Ir2LaGeP (space group Cmme), Si_{Ge}, 1 out of 6
functional: optB86b-vdW
density of states within about 0.4 eV of the Fermi level: 0.557 states/eV per atom

AlPd2ScSr (space group I-4m2), Pb_{Al}, 1 out of 5
functional: r2SCAN+SOC
density of states within about 0.4 eV of the Fermi level: 0.674 states/eV per atom

Mo4W3Ta4 (space group C2/m)
functional: SG4
density of states within about 0.4 eV of the Fermi level: 0.550 states/eV per atom

CuNiSr2As2 (space group P-6m2), V_{Cu}⁰, supercell size: 24 atoms
functional: PBEsol
remark: doubtful
density of states within about 0.4 eV of the Fermi level: 0.494 states/eV per atom

Ni5Ta (space group Cmmm), Hf_{Ta}, 1 out of 6
functional: HSE06
density of states within about 0.4 eV of the Fermi level: 0.473 states/eV per atom

La2MgCa (space group P4/mmm), Sr_{Ca}, 1 out of 8
functional: r2SCAN
density of states within about 0.4 eV of the Fermi level: 1.146 states/eV per atom

CuIr2Al4 (space group P4/mmm)
functional: LDA
density of states within about 0.4 eV of the Fermi level: 0.364 states/eV per atom

RhWNb14 (space group Cmmm), He_{i}⁰, supercell size: 32 atoms
functional: optPBE-vdW
density of states within about 0.4 eV of the Fermi level: 0.972 states/eV per atom

CoFeSi (space group P-62m), V_{Fe}⁰, supercell size: 27 atoms
functional: HSE06
density of states within about 0.4 eV of the Fermi level: 0.228 states/eV per atom
spin polarisation near the Fermi level: -3.44 %
net spin moment of the cell: 29.06 μB
largest spin moment on one atom: 3.070 μB

Ga6Cu4Y (space group P-6m2), Cd_{Ga} (12-fold site), 1 out of 18
functional: PBEsol
density of states within about 0.4 eV of the Fermi level: 0.313 states/eV per atom

SnGa2Ti5 (space group Fmmm), V_{Sn}⁰, supercell size: 32 atoms
functional: BEEF-vdW
density of states within about 0.4 eV of the Fermi level: 1.120 states/eV per atom

IrCr3 (space group Pm-3n), Zn_{Ir}, 1 out of 8
functional: HSE06
density of states within about 0.4 eV of the Fermi level: 0.742 states/eV per atom

tantalum disilicide (space group P3212)
functional: LDA
density of states within about 0.4 eV of the Fermi level: 0.300 states/eV per atom

Sn3Au6Pd7 (space group P4/mmm), Sn_{Au}⁰ (site 3 of 3), supercell size: 32 atoms
functional: HISS
density of states within about 0.4 eV of the Fermi level: 0.256 states/eV per atom

Ti2NAs (space group P63/mmc), neutral As vacancy, 32-atom cell
functional: LDA
density of states within about 0.4 eV of the Fermi level: 0.463 states/eV per atom

CrMo4Ta3 (space group P4/mmm), Co_{Cr}, 1 out of 4
functional: r2SCAN
density of states within about 0.4 eV of the Fermi level: 0.571 states/eV per atom
spin polarisation near the Fermi level: 4.30 %
net spin moment of the cell: 1.986 μB
largest spin moment on one atom: 1.795 μB

Ga2In6Te6SeS (space group P1)
functional: PBEsol
density of states within about 0.4 eV of the Fermi level: 0.402 states/eV per atom
energy of mixing from In3GaTe3Se and In3GaTe3S in the Cm structure: 0.315 meV/atom

NiTiHf2 (space group P4/mmm), Zr_{Hf}, 1 out of 16
functional: r2SCAN
density of states within about 0.4 eV of the Fermi level: 0.827 states/eV per atom

In2Ni6N (space group P4/mmm), H_{i}⁰, supercell size: 36 atoms
functional: PBEsol
density of states within about 0.4 eV of the Fermi level: 0.701 states/eV per atom

Y5Ge3O (space group P63/mcm), Cl_{O}, 1 out of 4
functional: r2SCAN+rVV10
density of states within about 0.4 eV of the Fermi level: 0.455 states/eV per atom

RhSb3Se6S2 (space group C2/m)
functional: HSE06+D3(BJ)
density of states within about 0.4 eV of the Fermi level: 0.306 states/eV per atom

PtPdNi2Ge4 (space group Pm)
functional: HSE06
density of states within about 0.4 eV of the Fermi level: 0.223 states/eV per atom

InMnNb2 (space group P4/mmm)
functional: LDA
density of states within about 0.4 eV of the Fermi level: 0.775 states/eV per atom

Ti2RuNiGe2 (space group Pmn21)
functional: r2SCAN
density of states within about 0.4 eV of the Fermi level: 0.633 states/eV per atom

Co2ZrSi2 (space group I4/mmm), Al substituting for Co, 1 in 10
functional: r2SCAN
density of states within about 0.4 eV of the Fermi level: 0.505 states/eV per atom

AlAu4Ba2Ge3 (space group P-4m2)
functional: r2SCAN
density of states within about 0.4 eV of the Fermi level: 0.435 states/eV per atom

MoTa5 (space group P4/mmm)
functional: PBEsol
density of states within about 0.4 eV of the Fermi level: 1.126 states/eV per atom

cubic dititanium carbide
functional: r2SCAN
density of states within about 0.4 eV of the Fermi level: 0.489 states/eV per atom

Hf2In4Ga (space group P4/mbm), neutral Ga interstitial, 28-atom cell
functional: revTPSS
density of states within about 0.4 eV of the Fermi level: 0.403 states/eV per atom

Nb7BaO9 (space group P4/mmm), Cd_{Nb} (site 3 of 3), with 7.14% cadmium
functional: HSE06
density of states within about 0.4 eV of the Fermi level: 0.183 states/eV per atom

Pt3CaB (space group P-31m), V_{Ca}⁰ (14-fold site), supercell size: 30 atoms
functional: HSE06
density of states within about 0.4 eV of the Fermi level: 0.205 states/eV per atom

Nb2AlZrC3 (space group Cm)
functional: r2SCAN
density of states within about 0.4 eV of the Fermi level: 0.337 states/eV per atom
shear modulus (Hill average): 106.5 GPa
Young's modulus (Hill average): 269.7 GPa
energy of mixing from Zr2Nb2C3 and Al2Nb2C3 in the C2/m structure: 46.06 meV/atom
Poisson's ratio (Hill average): 0.266
longitudinal speed of sound in a polycrystal: 7.297 km/s